{"formula": "USeO5", "sg": "P21/m", "case": "two-dimensional crystal, 1L", "xc": "r²SCAN+D3(BJ)", "energy of cleavage [J/m2]": 0.4}
{"formula": "ZrSe2I2", "sg": "C2/m", "case": "two-dimensional crystal, 2-layer slab", "xc": "r²SCAN+D3(BJ)", "energy of cleavage [J/m2]": 0.2}
{"formula": "NbGeTe4", "sg": "Cmc21", "case": "two-dimensional crystal, 2-layer slab", "xc": "r²SCAN+D3(BJ)", "energy of cleavage [J/m2]": 0.4}
{"formula": "TaHf2Se4Te2", "sg": "C2/m", "case": "two-dimensional crystal, 1L", "xc": "r²SCAN+D3(BJ)", "energy of cleavage [J/m2]": 0.3}
{"formula": "Sc2CF2", "sg": "R-3m", "case": "two-dimensional crystal, 2-layer slab", "xc": "rev-vdW-DF2", "energy of cleavage [J/m2]": 0.2}
{"formula": "SnLiBr3", "sg": "Cmc21", "case": "two-dimensional crystal, 2-layer slab", "xc": "r²SCAN+rVV10", "energy of cleavage [J/m2]": 0.2}
{"formula": "diindium trisulfide", "sg": "Cmc21", "case": "two-dimensional crystal, 2-layer slab", "xc": "r²SCAN+D3(BJ)", "energy of cleavage [J/m2]": 0.3}
{"formula": "YHBrI", "sg": "R3m", "case": "sheet, 2 layers", "xc": "PET-OMat-S+D3(BJ) (machine-learned potential)", "energy of cleavage [J/m2]": 0.3}